## reduced-density amorphous InGaZnO4 (ρ = 5.24 g cm⁻³), O atom (bonded to 1 Ga and 2 Zn; 3.12 Å from the defect) at an O vacancy holding one H (charge -1; as H on metal; the missing O was bonded to 1 In and 2 Zn; nearest metals Zn at 1.9 Å, In at 2.4 Å, Zn at 2.8 Å, Ga at 3.2 Å and Ga at 3.4 Å)
r²SCAN results
remark: such values missed their lab check; a learned potential made the glass; metals trap two of the electrons, and in HSE06 such forms are almost never as stable as charge +1
¹⁷O quadrupole coupling constant (C_Q): 5.49 MHz
quadrupolar asymmetry: 0.20

## amorphous In-Ga oxide (In:Ga = 1:2), O atom (bonded to 2 In and 2 Ga; 2.41 Å from the defect) at an O vacancy holding one H (charge -1; as H on metal; the missing O was bonded to 2 In and 1 Ga; nearest metals Ga at 1.5 Å, In at 2.0 Å, In at 2.4 Å, Ga at 3.0 Å and Ga at 3.4 Å)
HSE06 on r2SCAN geometries results
remark: such values missed their lab check; a learned potential made the glass; metals trap two of the electrons, and in HSE06 such forms are almost never as stable as charge +1
¹⁷O quadrupole coupling constant (C_Q): 2.79 MHz